With r²SCAN, we obtain for In substituting for Si in C54 TiSi2 (Fddd) (under +2.4% of biaxial strain in the (001) plane, 1 in 24) a mean density of states in a window of roughly ±0.4 eV centred on E_F of 0.370 states/eV per atom.
Calculations on the As_Se defect (next to 3 Ta) in TaWS₂Se₂ (P3m1, no. 156) (x_As = 12.5%) with r2SCAN+D3(BJ) yield a mean density of states in a window of roughly ±0.4 eV centred on E_F of 0.340 states/eV per atom.
Calculations on Hf₂ZrC₂N (P3m1, no. 156) (+2.4% biaxial strain in the (0001) plane) with GGA-PBEsol yield a mean density of states in a window of roughly ±0.4 eV centred on E_F of 0.185 states/eV per atom.
With GGA-PBEsol, we obtain for a neutral Ta vacancy in ZrTaB4 (P6/mmm) (24-atom cell) a mean density of states in a window of roughly ±0.4 eV centred on E_F of 0.130 states/eV per atom.
Calculations on 1T-PtSe2 (P-3m1) with GFN1-xTB (tight binding) yield a mean density of states in a window of roughly ±0.4 eV centred on E_F of 0.327 states/eV per atom.
Calculations on Y₃SeS₂ (Immm, no. 71) with GGA-PBE yield a mean density of states in a window of roughly ±0.4 eV centred on E_F of 0.428 states/eV per atom.
With GGA-PBE, we obtain for NbWSe₄ (Pmmn, no. 59) (remark: doubtful) a mean density of states in a window of roughly ±0.4 eV centred on E_F of 0.459 states/eV per atom.
With GGA-PBE, we obtain for the (101̄0) facet of tungsten mononitride (WN) (P6₃mc, no. 186) (d_slab = 7.5 Å) a mean density of states in a window of roughly ±0.4 eV centred on E_F of 0.569 states/eV per atom.
Calculations on the Sn_Cu[0] defect in NiAs-type SnCu (periodic cell with 32 atoms) with GGA-PBEsol (remark: doubtful) yield a mean density of states in a window of roughly ±0.4 eV centred on E_F of 0.330 states/eV per atom.
With revTPSS, we obtain for Bi₃Se₄ (R3̄m, no. 166) (remark: doubtful) a mean density of states in a window of roughly ±0.4 eV centred on E_F of 0.340 states/eV per atom.
With r²SCAN, we obtain for Cr (Im-3m) (remark: doubtful) a mean density of states in a window of roughly ±0.4 eV centred on E_F of 0.676 states/eV per atom.
Calculations on a neutral Ti vacancy (site 2 of 2) in HfTiN2 (P2/m) (24-atom cell) with GGA-PBEsol yield a mean density of states in a window of roughly ±0.4 eV centred on E_F of 0.317 states/eV per atom.